Simulation summary

CuInSSe [Pmm2], (1,1) superlattice
functional: LDA
elastic Debye temperature: 259.4 K